Simulation summary

Compound; Space group; Functional; Density [g/cm³]; Average nearest-neighbor distance ⟨d_NN⟩ [Å]; Cell parameter a [Å]; b-axis lattice constant [Å]; Unit-cell parameter c [Å]; Lattice parameter β (conventional cell) [°]
CoNi3Ag2Sb8; Cm; GGA-PBEsol; 8.187; 2.603; 20.25; 4.073; 7.060; 96.83